Simulation summary

| compound | case | method | remark | isotropic 91Zr hyperfine parameter at the most spin-polarized atom in charge state 0 [MHz] |
|---|---|---|---|---|
| O vacancy with added H near the interface of orthorhombic Hf0.5Zr0.5O2(100) on amorphous SiO2 | 1.8 Å beyond interface 1, inside orthorhombic Hf0.5Zr0.5O2 | HSE06 | one site in one model; this method missed its lab check | 41.0 |